When Cu$_{2}$GaAlSe$_{4}$ (Pc, #7) is calculated with HISS, the band gap calculated with HISS is 2.37 eV and the calculated HISS minimum direct gap minus fundamental gap is 0.00 eV. As measured, CuAl0.5Ga0.5Se2 (alloy) has a band gap of 2.21 eV (single crystal, 10 K, from A exciton series, wavelength-modulated reflectivity).
We ran HISS on LiPN$_{2}$ (I-42d, #122) and found that its band gap calculated with HISS is 5.85 eV and its calculated HISS minimum direct gap minus fundamental gap is 0.91 eV.
We ran HISS on aluminum orthoborate (P6$_{3}$22, #182) and found that its band gap calculated with HISS is 6.50 eV and its calculated HISS minimum direct gap minus fundamental gap is 0.44 eV.
We ran HISS on chalcopyrite-type NaPN$_{2}$ and found that its band gap calculated with HISS is 6.94 eV and its calculated HISS minimum direct gap minus fundamental gap is 0.16 eV.